Calculated properties

[PBEsol on HSE06 bands + spin-orbit coupling] tetragonal PbTiO3 in P4mm, +3.6% shear strain between [100] and [001]: hole mobility at 300 K (mean over directions) = 59.38 cm²/(V s)
[PBEsol on HSE06 bands + spin-orbit coupling] Al1 Au1 Hf1 in F4̄3m, cubic, +0.5% biaxial strain in the (001) plane (remark: doubtful): hole mobility at 300 K (mean over directions) = 41.85 cm²/(V s), hole mobility at 300 K (in the strained plane, on average) = 40.45 cm²/(V s), hole mobility at 300 K (normal to the strained plane) = 44.64 cm²/(V s)
[PBEsol on HSE06 bands + spin-orbit coupling] Ga1 P1 Si1 Te1 in P3m1, trigonal: hole mobility at 300 K (mean over directions) = 296.7 cm²/(V s), hole mobility at 300 K (in the basal plane) = 144.5 cm²/(V s), hole mobility at 300 K (along c) = 601.1 cm²/(V s)
[PBEsol on HSE06 bands + spin-orbit coupling] Al1 Ga1 P2 in R3m, rhombohedral, +0.75% biaxial strain in the (0001) plane (remark: doubtful): hole mobility at 300 K (mean over directions) = 191.3 cm²/(V s), hole mobility at 300 K (normal to the strained plane) = 392.4 cm²/(V s)
[PBEsol on HSE06 bands + spin-orbit coupling] C3 Ge5 in I4̄2m, tetragonal (remark: doubtful: the k-mesh, or the interpolation on it, may be too coarse): hole mobility at 300 K (mean over directions) = 576.2 cm²/(V s), hole mobility at 300 K (in the basal plane) = 611.2 cm²/(V s), hole mobility at 300 K (along c) = 506.2 cm²/(V s)
[PBEsol on HSE06 bands + spin-orbit coupling] In1 Li1 Pt1 Ti1 in F4̄3m, cubic: hole mobility at 300 K (mean over directions) = 21.78 cm²/(V s)
[PBEsol on HSE06 bands + spin-orbit coupling] Hf1 O1 Te1 in P4/nmm, tetragonal: hole mobility at 300 K (mean over directions) = 117.8 cm²/(V s), hole mobility at 300 K (in the basal plane) = 150.4 cm²/(V s), hole mobility at 300 K (along c) = 52.72 cm²/(V s)
[PBEsol on HSE06 bands + spin-orbit coupling] C3 Si2 Ti1 in P3m1, trigonal, -3% uniaxial strain along [0001]: hole mobility at 300 K (mean over directions) = 155.9 cm²/(V s), hole mobility at 300 K (along the stress) = 185.0 cm²/(V s), hole mobility at 300 K (across the stress, on average) = 141.3 cm²/(V s)